Computed values

[rev-vdW-DF2] Sn2SbS2I3 (No. 63): maximum distance from S to its first-shell neighbors = 2.813 Å
[rev-vdW-DF2] Sn4S2SeTe (No. 6), -1% biaxial strain in the (100) plane: maximum distance from S to its first-shell neighbors = 2.699 Å, ε⊥ (normal to the (100) plane) = 1.259 %
[DFT-PBEsol] MnCd2S3 (No. 44), +0.75% uniaxial strain along [010]: maximum distance from S to its first-shell neighbors = 2.523 Å, average transverse strain = -0.281 %
[PBE+D3(BJ)] As2S3 (P-1), -1.5% uniaxial strain along [100]: maximum distance from S to its first-shell neighbors = 2.304 Å, average transverse strain = 0.625 %
[PBE+D3(BJ)] W3NbS7Se (No. 6), -0.75% uniaxial strain along [010]: maximum distance from S to its first-shell neighbors = 2.456 Å, average transverse strain = 0.123 %
[DFT-PBE] GaIn2S3 (No. 71): maximum distance from S to its first-shell neighbors = 2.861 Å
[DFT-PBE] AgCuS2 (P21/c), +1.5% biaxial strain in the (001) plane: maximum distance from S to its first-shell neighbors = 2.557 Å, ε⊥ (normal to the (001) plane) = -1.649 %
[DFT-PBE] SnPS3 (P21/c), +0.75% biaxial strain in the (001) plane: maximum distance from S to its first-shell neighbors = 2.054 Å, ε⊥ (normal to the (001) plane) = -0.743 %
[DFT-r2SCAN] anhydrite II (CaSO4), -1.6% uniaxial strain along [100]: maximum distance from S to its first-shell neighbors = 1.474 Å, average transverse strain = 0.209 %
[rev-vdW-DF2] Ge4SSe3 (No. 6), -1% biaxial strain in the (001) plane: maximum distance from S to its first-shell neighbors = 2.496 Å, ε⊥ (normal to the (001) plane) = 0.359 %
[DFT-PBEsol] MnS2 (No. 62): maximum distance from S to its first-shell neighbors = 2.309 Å
[DFT-PBEsol] Pb3SnS4 (No. 65), at 2 GPa: maximum distance from S to its first-shell neighbors = 2.938 Å, volume strain εV = -3.096 %
[DFT-r2SCAN] CuNaH2S2 (No. 49): maximum distance from S to its first-shell neighbors = 1.353 Å
[PBE+D3(BJ)] Ta2ZrHfS8 (No. 10), -2% uniaxial strain along [010]: maximum distance from S to its first-shell neighbors = 2.552 Å, average transverse strain = 0.308 %
[DFT-PBE] GaCsS2-mC16, +1% uniaxial strain along [010]: maximum distance from S to its first-shell neighbors = 2.326 Å, average transverse strain = -0.258 %
[DFT-r2SCAN] TiSn3S4Se4 (C2/m), +1% biaxial strain in the (010) plane: maximum distance from S to its first-shell neighbors = 2.600 Å, ε⊥ (normal to the (010) plane) = -0.539 %
[PBE+D3(BJ)] In8Te2Se3S3 (No. 6), +1.5% biaxial strain in the (001) plane: maximum distance from S to its first-shell neighbors = 2.587 Å, ε⊥ (normal to the (001) plane) = -1.225 %
[PBE+D3(BJ)] HfS3 (No. 11), +4.5% biaxial strain in the (001) plane: maximum distance from S to its first-shell neighbors = 2.774 Å, ε⊥ (normal to the (001) plane) = -2.674 %
[DFT-PBE] Zn3Be3S4Se2 (No. 8), +0.5% uniaxial strain along [001]: maximum distance from S to its first-shell neighbors = 2.382 Å, average transverse strain = -0.130 %
[r2SCAN+D3(BJ)] W3NbS8 (No. 25), +3.6% biaxial strain in the (010) plane: maximum distance from S to its first-shell neighbors = 2.491 Å, ε⊥ (normal to the (010) plane) = -1.038 %
[DFT-PBE] In4S5Se (No. 5), at 4 GPa: maximum distance from S to its first-shell neighbors = 2.745 Å, volume strain εV = -5.050 %
[DFT-r2SCAN] In2TeS (No. 69): maximum distance from S to its first-shell neighbors = 2.505 Å
[PBE+D3(BJ)] Mo2S3Te (Imm2), -1.6% uniaxial strain along [100]: maximum distance from S to its first-shell neighbors = 2.422 Å, average transverse strain = 0.286 %
[DFT-PBEsol] FeSeS (No. 31), -1.2% biaxial strain in the (100) plane: maximum distance from S to its first-shell neighbors = 2.397 Å, ε⊥ (normal to the (100) plane) = 0.692 %
[DFT-PBEsol] ScLiSTe (No. 25), -2% biaxial strain in the (001) plane: maximum distance from S to its first-shell neighbors = 2.444 Å, ε⊥ (normal to the (001) plane) = 1.876 %
[PBE+D3(BJ)] NiTa2S5 (No. 63), -0.5% biaxial strain in the (010) plane: maximum distance from S to its first-shell neighbors = 2.517 Å, ε⊥ (normal to the (010) plane) = 0.329 %
[r2SCAN+D3(BJ)] MoWTa2S8 (No. 25): maximum distance from S to its first-shell neighbors = 2.463 Å
[DFT-PBE] MgZn5S6 (Cm), +2% uniaxial strain along [001]: maximum distance from S to its first-shell neighbors = 2.462 Å, average transverse strain = -0.645 %
[DFT-PBEsol] Pd3PtSe4S4 (P-1), -1.5% biaxial strain in the (001) plane: maximum distance from S to its first-shell neighbors = 2.329 Å, ε⊥ (normal to the (001) plane) = 4.920 %
[PBE+D3(BJ)] SnPtS4 (P2/m), +2% biaxial strain in the (001) plane: maximum distance from S to its first-shell neighbors = 2.593 Å, ε⊥ (normal to the (001) plane) = -0.780 %
[DFT-PBEsol] costibite (CoSbS): maximum distance from S to its first-shell neighbors = 2.549 Å
[PBE+D3(BJ)] In2SeS (Pm), +2.4% biaxial strain in the (001) plane: maximum distance from S to its first-shell neighbors = 2.577 Å, ε⊥ (normal to the (001) plane) = -2.000 %